Simulation summary

formula & symmetry & case & theory & remark & formation energy [eV atom⁻¹] & experiment \\
\hline
La4IrSeS2 & P2/m & - & PET-OMAD-S (machine-learned potential) & - & -1.7 & - \\
CsKGe2P2 & P3m1 & - & DFT-PBEsol & - & -0.3 & - \\
InU & P4/mmm, #123 & - & DFT-PBEsol & - & 0.2 & - \\
MgHf2Ni4Al & P312 & - & PET-OMat-S (machine-learned potential) & - & -0.5 & - \\
AgAu$_{5}$Sb & P4/mmm, #123 & - & SCAN+rVV10 & - & 0.0 & - \\
Ga5AlAs2Sb4 & C2 & - & DFT (LDA) & doubtful: it includes the strain energy of another functional's geometry & -0.2 & - \\
CuLaP & P6$_{3}$/mmc, #194 & - & PET-OMAD-S (machine-learned potential) & - & -1.0 & - \\
CoCu$_{2}$SiSe$_{4}$ & Pmn2$_{1}$, #31 & - & DFT-PBEsol & not the ground state & -0.2 & - \\
Rh$_{3}$P$_{2}$ & P$\bar{4}$m2, #115 & - & RPA@r2SCAN & - & -0.6 & - \\
Ge$_{4}$H$_{8}$N$_{2}$S$_{2}$ & C2/c, #15 & - & DFT (LDA) & doubtful: it includes the strain energy of another functional's geometry & 0.0 & - \\
LaRuGa3 & I4mm & - & DFT (r2SCAN) & - & -0.5 & - \\
HgS (mercury sulfide) & P6$_{3}$/mmc, #194 & - & rev-vdW-DF2 & - & 0.0 & HgS (P3121): formation enthalpy = -58.2 kJ/mol (298 K, red form) \\
CrIr5As & P4/mmm & - & PET-OMat-S (machine-learned potential) & - & -0.1 & - \\
BiCdAu$_{6}$ & Pmm2, #25 & - & MS0 & doubtful: it includes the strain energy of another functional's geometry & 0.0 & - \\
Hg$_{4}$MgS$_{5}$ & P3m1, #156 & 10% unlike-species pairs, P3m1 ordering & hybrid DFT (HSE06) & doubtful: two programs disagree under PBEsol & -0.5 & - \\
Co$_{3}$W & R$\bar{3}$m, #166 & - & DFT-PBEsol & - & -0.1 & - \\